DFT results

Compound	Symmetry	Case	Functional	Remark	Result
GaB3N2As2	Imm2	-	HSE06+D3(BJ)	-	theoretical energy band gap 1.05 eV
In2Al3N3P2	R3m	-	DFT (r2SCAN)	-	volume 16.0 Å3/atom
lead aluminum niobium oxide (Pb2AlNbO6)	P4/mmm	-	r²SCAN+rVV10	-	theoretical minimum direct band gap 1.148 eV
Cu2CdTiS2Se2	Fmm2	-	hybrid DFT (HSE06)	-	volume 22.0 Å3/atom
HfNbCSb	P63mc	-	DFT-PBEsol	-	volume 16.2 Å3/atom
In3Ga3Sb2As4	Cm	-	DFT-PBEsol	-	G_VRH 28.81 GPa; VRH Young's modulus 73.55 GPa; maximum zone-centre vibrational frequency of the computational cell 242.8 cm^-1; Voigt-Reuss-Hill Poisson ratio ν_VRH 0.276; hardness (Vickers, empirical estimate) 4.350 GPa; longitudinal wave speed c_L in a polycrystal 4.088 km s⁻¹
HfLiNi intermetallic	I4mm	-	PET-OMat-S (machine-learned potential)	-	lowest optical phonon frequency at Γ (imaginary shown as negative) 156.2 cm^-1
ScTiCu intermetallic	P4/nmm	-	DFT (r2SCAN)	-	phonon resistivity ρ_ph perpendicular to c at room temperature 55.93 micro-ohm cm; c-axis ρ_e-ph at room temperature 118.4 micro-ohm cm; electron-phonon coupling constant λ 0.908; electron mean free path (EMFP) at room temperature 1.600 nm
hafnium zirconium sulfide (Hf2ZrS6)	Cm	+2% axial strain along [100] at fixed cross-section	r²SCAN0	-	theoretical energy band gap 2.72 eV
ordered ZnSe0.625Te0.375	P3m1	-	PET-OMAD-S (machine-learned potential)	without LO-TO splitting	maximum zone-center phonon frequency (no LO-TO splitting) 231 cm^-1
rubidium bismuth sulfide (RbBiS2)	R3m	-	PET-OMat-S+D3(BJ) (machine-learned potential)	-	ΔH_f -0.89 eV/atom
ordered MgP0.5As1.5	Cmc21	-	DFT-PBEsol	-	ΔH_f -0.19 eV/atom